Computed values

In-Ga-O in the amorphous phase (In:Ga at. ratio 1:2), O atom (neighbours Ga at 1.81 Å (which has 5 O), Ga at 1.87 Å (5 O), In at 2.05 Å (7 O)), sample 1, generated by quenching, no defect introduced, smeared by 1 eV, energy axis anchored to the peak position measured for ZnO by r2SCAN with a full core hole (remark: such values missed their lab check; a learned potential made the glass) -> onset energy of the oxygen K-edge NEXAFS spectrum at the 0.25 Mb level 532.50 eV, center of gravity of the O K-edge absorption from 528 to 548 eV 539.11 eV, oxygen K-edge absorption peak energy (1st of 3 peaks) 534.7 eV, O K-edge absorption peak energy (2nd of 3 peaks) 538.6 eV, O K-edge XANES peak position (peak 3 of 3) 540.8 eV
amorphous In-Ga-Zn oxide (In:Ga:Zn = 1:4:1), O atom (of a hydroxyl; neighbours Zn at 1.90 Å (which has 4 O), Zn at 1.95 Å (4 O), Ga at 2.26 Å (5 O); H at 1.005 Å; 1.01 Å from the defect) at interstitial H (charge +1; as a hydroxyl; nearest metals Ga at 2.3 Å, Zn at 2.4 Å, Zn at 2.4 Å, Ga at 2.7 Å and Ga at 3.0 Å), 1 eV broadening, energy scale calibrated to ZnO's measured peak by r2SCAN with a full core hole (remark: such values missed their lab check; a learned potential made the glass) -> onset energy of the oxygen K-edge NEXAFS spectrum at the 0.25 Mb level 533.83 eV, center of gravity of the O K-edge absorption from 528 to 548 eV 539.94 eV, oxygen K-edge absorption peak energy (1st of 4 peaks) 536.2 eV, O K-edge absorption peak energy (2nd of 4 peaks) 538.7 eV, O K-edge XANES peak position (peak 3 of 4) 540.3 eV, 4th peak energy in O K-XANES (of 4 peaks) 545.5 eV
In-Zn-O in the amorphous phase (In:Zn at. ratio 5:1), O atom (of a hydroxyl; neighbours In at 2.16 Å (which has 6 O), In at 2.25 Å (5 O); H at 0.981 Å; 0.98 Å from the defect) at interstitial H (charge +1; as a hydroxyl; nearest metals In at 2.6 Å, In at 2.6 Å, In at 2.6 Å, In at 2.8 Å and In at 3.4 Å), 1 eV broadening, energies calibrated against the measured ZnO peak by r2SCAN with a full core hole (remark: such values missed their lab check; a learned potential made the glass) -> onset energy of the oxygen K-edge NEXAFS spectrum at the 0.25 Mb level 532.95 eV, center of gravity of the O K-edge absorption from 528 to 548 eV 539.17 eV, oxygen K-edge absorption peak energy (1st of 3 peaks) 536.1 eV, O K-edge absorption peak energy (2nd of 3 peaks) 538.8 eV, O K-edge XANES peak position (peak 3 of 3) 545.3 eV
amorphous InGaZnO₄ quenched at 3 K/ps, O atom (neighbours Ga at 1.85 Å (which has 4 O), Zn at 1.90 Å (4 O), Zn at 2.07 Å (5 O)), sample 5, generated by quenching, no defect introduced, smeared by 1 eV, energy axis anchored to the peak position measured for ZnO by LAK with a full core hole on r2SCAN geometries (remark: such values missed their lab check; a learned potential made the glass) -> onset energy of the oxygen K-edge NEXAFS spectrum at the 0.25 Mb level 532.02 eV, center of gravity of the O K-edge absorption from 528 to 548 eV 538.46 eV, oxygen K-edge absorption peak energy (1st of 3 peaks) 534.7 eV, O K-edge absorption peak energy (2nd of 3 peaks) 540.2 eV, O K-edge XANES peak position (peak 3 of 3) 545.7 eV